With transition-state theory on r2SCAN+rVV10, we obtain for a single adatom of Ru on Cu(111) with one quarter of its top-layer sites taken by Pb (remark: not checked against measurements; the adatom is metastable, as it's lower once it enters or rearranges the surface; functionals disagree on its spin; the added element's arrangement is assumed; the prefactor is assumed, and may be tenfold off) an exchange rate per path with a surface atom at 25 °C of 9.9e-08 s⁻¹, an exchange rate per path with a surface atom at 100 °C of 0.00080 s⁻¹, an exchange rate per path with a surface atom at 250 °C of 23 s⁻¹ and an exchange rate per path with a surface atom at 400 °C of 6700 s⁻¹.
Calculations on Al/Al(100), single adatom with transition-state theory on PBEsol with r2SCAN+rVV10's prefactor (remark: the same calculation in r2SCAN+rVV10 missed its lab check on barriers; the prefactor is assumed, and may be tenfold off; only a scale, as the barrier is under 3 kT) yield an exchange rate per path with a surface atom at 400 °C of 4.7e+11 s⁻¹.
With transition-state theory on r2SCAN+rVV10, we obtain for isolated Cu_ad on pseudomorphic Cu_2ML/Ru(0001) (remark: not checked against measurements; the added element's arrangement is assumed; the prefactor is assumed, and may be tenfold off) an exchange rate per path with a surface atom at 25 °C of 300000 s⁻¹, an exchange rate per path with a surface atom at 100 °C of 7.3e+06 s⁻¹, an exchange rate per path with a surface atom at 250 °C of 2.7e+08 s⁻¹ and an exchange rate per path with a surface atom at 400 °C of 2e+09 s⁻¹.
Calculations on a single Ru adatom on a 1-ML pseudomorphic Mo overlayer on Ta(110) with transition-state theory on r2SCAN+rVV10 (remark: not checked against measurements; the added element's arrangement is assumed; the prefactor is assumed, and may be tenfold off) yield an exchange rate per path with a surface atom at 25 °C of 1.7e-07 s⁻¹, an exchange rate per path with a surface atom at 100 °C of 0.0012 s⁻¹, an exchange rate per path with a surface atom at 250 °C of 31 s⁻¹ and an exchange rate per path with a surface atom at 400 °C of 8300 s⁻¹.
With transition-state theory on RPBE with r2SCAN+rVV10's prefactor, we obtain for a single adatom of Ru on W(110) with one quarter of its top-layer sites taken by Pt (remark: not checked against measurements; the added element's arrangement is assumed; the prefactor is assumed, and may be tenfold off) an exchange rate per path with a surface atom at 25 °C of 0.0077 s⁻¹, an exchange rate per path with a surface atom at 100 °C of 5.9 s⁻¹, an exchange rate per path with a surface atom at 250 °C of 12000 s⁻¹ and an exchange rate per path with a surface atom at 400 °C of 770000 s⁻¹.
With transition-state theory on r2SCAN+rVV10, we obtain for a single adatom of W on Mo(110) with one quarter of its top-layer sites taken by In (remark: not checked against measurements; the added element's arrangement is assumed; the prefactor is assumed, and may be tenfold off) an exchange rate per path with a surface atom at 25 °C of 3.3e-28 s⁻¹, an exchange rate per path with a surface atom at 100 °C of 4.4e-20 s⁻¹, an exchange rate per path with a surface atom at 250 °C of 8e-11 s⁻¹ and an exchange rate per path with a surface atom at 400 °C of 1.1e-05 s⁻¹.
Calculations on a single Rh adatom on a pseudomorphic Cu bilayer on Rh(111) with transition-state theory on r2SCAN+rVV10 (remark: not checked against measurements; the program warned about an electronic state; the slab's magnetism may be an artefact; the added element's arrangement is assumed; the prefactor is assumed, and may be tenfold off) yield an exchange rate per path with a surface atom at 25 °C of 3e+08 s⁻¹, an exchange rate per path with a surface atom at 100 °C of 2.8e+09 s⁻¹, an exchange rate per path with a surface atom at 250 °C of 3.8e+10 s⁻¹ and an exchange rate per path with a surface atom at 400 °C of 1.7e+11 s⁻¹.
Calculations on Co/Co(10$\bar{1}$0), single adatom with transition-state theory on RPBE (remark: the same calculation in r2SCAN+rVV10 missed its lab check on barriers; the prefactor is assumed, and may be tenfold off) yield an exchange rate per path with a surface atom at 25 °C of 2e-05 s⁻¹, an exchange rate per path with a surface atom at 100 °C of 0.061 s⁻¹, an exchange rate per path with a surface atom at 250 °C of 580 s⁻¹ and an exchange rate per path with a surface atom at 400 °C of 92000 s⁻¹.